Computed values

| formula | case | theory | remark | energy relative to the wurtzite film [meV per formula unit] |
|---|---|---|---|---|
| AlN with dual cation substitution by Ca (16.7%) and Si (16.7%) in the layered-hexagonal (h-BN-type) phase, layers held planar | ε$_{xx}$ = ε$_{yy}$ = 0% referred to the wurtzite phase's (0001) plane, one SQS realization, Al$_{32}$Ca$_8$Si$_8$N$_{48}$ | DFT (PBEsol) | not checked against measurements | 438.7 |
| Cd-substituted ZnO in the layered hexagonal phase, kept flat, with Cd at 8.33% cation-site occupancy | ε$_{xx}$ = ε$_{yy}$ = +3% referred to the wurtzite phase's (0001) plane, one SQS realization, Zn$_{44}$Cd$_4$O$_{48}$ | DFT (PBEsol) | not checked against measurements | 114.7 |
| layered hexagonal (held flat) AlN with Mg on 16.7% of the cation sites and Hf on 16.7% of the cation sites | clamped to the wurtzite phase's (0001) plane at +3% biaxial strain, one quasi-random Al32Mg8Hf8N48 cell | r²SCAN+rVV10 | not checked against measurements | 83.3 |